r2SCAN+rVV10 gives hexagonal NbAu2(10-10) deposited on orthorhombic Y3TaO7(110) a shortest film–substrate distance of 1.97 Å and an interface dipole Δ of 1.23 eV. r2SCAN+rVV10 gives hexagonal YSi2(11-20) deposited on trigonal Mg3Sb2(10-11) a shortest film–substrate distance of 2.66 Å and an interface dipole Δ of 0.30 eV. r2SCAN+rVV10 gives P6422 TaSi2(0001) on Pa-3 RuS2(100) a shortest film–substrate distance of 2.22 Å and an interface dipole Δ of -0.24 eV. r2SCAN+rVV10 gives Fm-3m Ag(111) on P-3m1 SnSe2(0001) a shortest film–substrate distance of 2.56 Å and an interface dipole Δ of -0.81 eV.